Compound  Symmetry  System  Functional  Remark  Incompressibility [GPa]
Hf2Co2Pt intermetallic  No. 127  -  r2SCAN  -  176
MgSc2Ir intermetallic  No. 123  -  r2SCAN  -  72
La6GeSb2  Amm2  -  SevenNet-0 (machine-learned potential)  doubtful  46
manganese silicide Mn3Si  No. 221  in the unit cell of Mn3Ge  PBEsol  -  188
cesium iridium sulfide CsIrS2  No. 160  -  PBEsol  -  78
Mg2Sc2Ti intermetallic  No. 139  -  PBEsol  -  56
Na2AgCuTe2  P-6m2  -  SevenNet-0 (machine-learned potential)  -  33
BaCdPt intermetallic  No. 129  -  r2SCAN  -  47
Mg4Au3Pb intermetallic  No. 166  -  PET-OMAD-S (machine-learned potential)  -  67
iron aluminum germanide FeAl6Ge2  No. 189  -  r2SCAN  -  91
Zn3MgPo4  No. 215  -  r2SCAN  -  39
Co3Pt5 intermetallic  No. 123  -  PET-OMat-S (machine-learned potential)  -  187
indium gallium aluminum phosphide InGa3Al3P7  No. 160  -  r2SCAN  -  85
LaSH  No. 187  -  r2SCAN  -  83
Mg4PdHg2 intermetallic  No. 166  -  MACE-MPA-0 (machine-learned potential)  -  47
V3Mn4Ga intermetallic  No. 47  -  MACE-MPA-0 (machine-learned potential)  -  210